Computed values

When Si (Fd-3m) (in hydrostatic tension) is calculated with r²SCAN, the length of the most stretched Si–Si bond at 10% mean linear strain is 2.591 Å, the length of the most stretched Si–Si bond at 12% mean linear strain is 2.638 Å, the length of the most stretched Si–Si bond at 14% mean linear strain is 2.685 Å, the length of the most stretched Si–Si bond at 16% mean linear strain is 2.732 Å and the length of the most stretched Si–Si bond at 18% mean linear strain is 2.780 Å.